Formula; Case; Theory; Remark; Number of free carriers per dopant in the host's bands
F-43m SiGe containing 8.7×10²⁰ cm⁻³ of C_Si defects (3.7% of Si sites); chemically ordered alloy, periodic neutral impurities, r2SCAN lattice of the undoped host, spin-orbit coupling neglected; r2SCAN meta-GGA; not checked against measurements; 0.00
F-43m SiGe containing 2.2×10²⁰ cm⁻³ of Sn_Ge defects (0.926% of Ge sites); chemically ordered alloy, periodic neutral impurities, r2SCAN lattice of the undoped host, spin-orbit coupling neglected; r2SCAN meta-GGA; not checked against measurements; 0.00